Computed values

CuBiO3 (Pnma), (100) surface, 9.9 Å film by HISS => density of electronic states g(E) within roughly 0.2 eV on either side of the Fermi level 0.232 states/eV per atom
VPt7 (I4/mmm), (100) surface, 9.7 Å film by MS1 => calculated band gap E_g 0.00 eV
Ag12GaSn3 (P4/mmm), neutral Ag-on-Sn antisite defect (AgSn) (site 1 of 2), periodic cell with 32 atoms by AM05 => density of electronic states g(E) within roughly 0.4 eV on either side of the Fermi level 0.310 states/eV per atom
CSi7 (C2/m) by r2SCAN meta-GGA => calculated density 2.330 g/cc, average nearest-neighbour interatomic distance 2.166 angstrom, average distance from C to its 6 nearest neighbors 2.173 angstrom
Al2As6In5P (Imm2) by r²SCAN+D3(BJ)-ATM => calculated largest energy gap near the Fermi level 0.796 eV, calculated ε(lowest unoccupied) − ε(highest occupied) 0.796 eV
β-Y2Si2O7 (C2/m), Sc substituting for Y, 16.7% Sc by HSEsol => calculated largest energy gap near the Fermi level 6.617 eV, calculated ε(lowest unoccupied) − ε(highest occupied) 6.617 eV
Ga4IrRu2Sr (R-3m), neutral vacancy on the Ir sublattice (VIr), periodic cell with 32 atoms by r2SCAN meta-GGA => density of electronic states g(E) within roughly 0.4 eV on either side of the Fermi level 0.502 states/eV per atom
CoNiPdPt (I-4m2) by vdW-DF-cx => density of electronic states g(E) within roughly 0.2 eV on either side of the Fermi level 1.264 states/eV per atom, avg. Fermi velocity v_F 2.807 10⁵ m/s, spin polarization P close to the Fermi level -63.48 %, maximum local spin moment 1.853 μ_B
Si6VW2 (C222) by DFT (PBEsol) => volume per atom 13.0 Å^3/atom
Y2Ge5 (Pmmn) by r²SCAN+rVV10 => calculated band gap E_g 0.00 eV
TaB2 (P-3m1), Cu substituting for Ta, 1 in 18 by DFT (PBEsol) => substitutional energy 2.24 eV
TiS (titanium monosulfide) (I4_1md), (110) face, 11.3 Å thick layer by r²SCAN+D3(BJ)-ATM => surface formation energy 1.81 J m-2
GeSc2Te4 (I-4m2) by r2SCAN meta-GGA => volume per atom 29.2 Å^3/atom
Co4AsSb3 (Pmm2), neutral Sb vacancy (site 3 of 3), 32-atom cell by r2SCAN meta-GGA => density of electronic states g(E) within roughly 0.4 eV on either side of the Fermi level 0.715 states/eV per atom
As2Mn3O2Sr2 (100) (I4/mmm), 7.8 Å thick layer by PBEsol+DMFT => largest long-lived d-shell local moment in the paramagnetic state 4.639 μ_B, largest instantaneous d-electron local moment 4.675 μ_B
La2Mg4PdPt (010) (Amm2), 4.3 Å thick layer by r²SCAN+D3(BJ)+SOC (remark: doubtful: it includes the strain energy of another functional's geometry) => surface formation energy 1.05 J m-2
Ge4HfNi6 (P-6m2), neutral vacancy on the Ge sublattice (VGe) (6-fold site), 33-atom cell, chemical potentials of the pure elements by vdW-DF-cx (remark: doubtful: it includes the strain energy of another functional's geometry) => formation enthalpy 2.16 eV
AlGa6N3P4 (R3m), neutral Al-on-Ga antisite defect (AlGa) (site 2 of 6), periodic cell with 42 atoms by HSEsol => calculated ε(lowest unoccupied) − ε(highest occupied) 0.000 eV
Ba2Pd6SiAs (R-3m) by PET-MAD-S 1.6 (machine-learned potential) => softest optical mode frequency at q = 0 (negative if unstable) 40.65 cm-1
Cu2ZnI4 (P-42m) by HSE06 hybrid DFT => length of lattice vector a 6.137 angstrom, c-axis lattice parameter 5.978 angstrom
Ge3Si3Sn (R3m) by MACE-MPA-0 (machine-learned potential) => bulk modulus 69 GPa
AuLa8Zn2 (C2/m) by mBEEF (remark: doubtful: it includes the strain energy of another functional's geometry) => ΔH_f -0.29 eV/atom
InOTi3 (Cmcm), neutral Ti-on-In antisite defect (TiIn), periodic cell with 30 atoms by r2SCAN meta-GGA => density of electronic states g(E) within roughly 0.4 eV on either side of the Fermi level 0.672 states/eV per atom
Nb5Ta2Ti (I4/mmm), neutral Nb-on-Ti antisite defect (NbTi), 32-atom cell, chemical potentials of the pure elements by r²SCAN+rVV10+SOC (remark: doubtful: it includes the strain energy of another functional's geometry) => formation enthalpy -0.23 eV
As8Ga5In3 (R3m), neutral vacancy on the As sublattice (VAs) (site 6 of 8), 48-atom cell, chemical potentials of the pure elements by PET-OMAD-S (machine-learned potential) (remark: doubtful) => formation enthalpy 2.82 eV
ReI3 (P21/m), S substituting for I (site 3 of 6), 1 in 18 by DFT-LDA => calculated largest energy gap near the Fermi level 0.521 eV, calculated ε(lowest unoccupied) − ε(highest occupied) 0.000 eV
MnTa2W, (100) slab, ~9 Å thick ({110} of the parent cubic lattice) by DFT (PBEsol) => vacuum work function 4.73 eV
N2Ti3Zr (010) (Amm2), 6.9 Å thick layer by DFT-LDA (remark: doubtful: it includes the strain energy of another functional's geometry) => surface formation energy 2.48 J m-2
Mg2TiZr2 (110) (I4/mmm), 8.5 Å thick layer by EAM (force field) => surface formation energy 1.20 J m-2
Ca2MgSr2 (110) (I4/mmm), 5.9 Å thick layer by r2SCAN meta-GGA => surface formation energy 0.45 J m-2
B2GeMg2Rh5 (P4/mbm) by r²SCAN+SOC => density of electronic states g(E) within roughly 0.4 eV on either side of the Fermi level 0.210 states/eV per atom
Ag8SnSr3 (Cm), neutral vacancy on the Ag sublattice (VAg) (site 1 of 4), 36-atom cell, chemical potentials of the pure elements by DFT (PBEsol) => formation enthalpy 0.42 eV